Calculated properties

## lone H2O molecule on substrate-free graphene with a C6 ring vacancy whose 6 perimeter carbon sites are occupied by oxygen
RPBE-D3(0) on r2SCAN+rVV10 geometries results
remark: r2SCAN+rVV10 missed its lab check on the few such cases measured; partly strain, at r2SCAN+rVV10's lattice constant
energy at the top of the permeation barrier, measured from the gas-phase level: 0.098 eV
permeation barrier from the physisorbed state: 0.375 eV